Calculated properties

ωB97M-V//r²SCAN+rVV10 gives the reaction AlBr2* + F* → Al vacancy + AlFBr2(g) at a top Al atom (originally bonded to 5 F) on α-AlF3(01-12), five-coordinated site (1.92 nm² surface cell) (remark: not checked against measurements; a state may be metastable) a desorption energy of the etch product of 4.38 eV.

HSE06-D3(BJ)//r²SCAN+rVV10 gives the reaction Al(PMe3)* + 3 F* → Al vacancy + AlF3(PMe3)(g) at a top Al atom (originally bonded to 2 O and 2 F) on amorphous Al2O3 with 7.2 F/nm² (1.11 nm² surface cell) (remark: not checked against measurements; one patch of a glass that a learned potential made; the surface is metastable, as it has a lower form) a desorption energy of the etch product of 3.34 eV.

HSE06-D3(BJ)//r²SCAN+rVV10 predicts that the reaction Li(CO)* + F* → Li vacancy + LiF(CO)(g) at a top Li atom (originally bonded to 5 F) on LiF (100) (1.18 nm² surface cell) (remark: not checked against measurements) has a desorption energy of the etch product of 4.07 eV.

ωB97M-V//r²SCAN+rVV10 predicts that the reaction Mg(NMe2)* + Cl* → Mg vacancy + MgCl(NMe2)(g) at a top Mg atom (originally bonded to 5 Cl) on MgCl2 (10-14) (1.56 nm² surface cell) (remark: not checked against measurements) has a desorption energy of the etch product of 3.92 eV.

HSE06-D3(BJ)//r²SCAN+rVV10 predicts that the reaction Ga(OiPr)3* → Ga vacancy + Ga(OiPr)3(g) at a top Ga atom (originally bonded to 3 F and 2 O) on surface-fluorinated β-Ga2O3(010), 11.6 F nm⁻² (1.37 nm² surface cell) (remark: not checked against measurements; a state may be metastable; the surface is metastable, as it has a lower form) has a desorption energy of the etch product of 5.13 eV.

rev-vdW-DF2//r²SCAN+rVV10 predicts that the reaction ZnCl2(NH3)* + 2 H* (on O) → Zn vacancy holding 2 H + ZnCl2(NH3)(g) at a top Zn atom (originally bonded to 3 O) on clean wurtzite ZnO(10-10) surface (1.34 nm² surface cell) (remark: not checked against measurements; a state may be metastable) has a desorption energy of the etch product of 2.87 eV.

rev-vdW-DF2//r²SCAN+rVV10 gives the reaction Zr(HCOO)3* + F* → Zr vacancy + ZrF(HCOO)3(g) at a top Zr atom (originally bonded to 6 F) on β-ZrF4(100) (1.54 nm² cell) (remark: not checked against measurements) a desorption energy of the etch product of 3.83 eV.

ωB97M-V//r²SCAN+rVV10 gives the reaction La(py)* + 3 Cl* → La vacancy + LaCl3(py)(g) (py = pyridine) at a top La atom (originally bonded to 8 Cl) on LaCl3 (10-10) (1.96 nm² surface cell) (remark: not checked against measurements) a desorption energy of the etch product of 5.38 eV.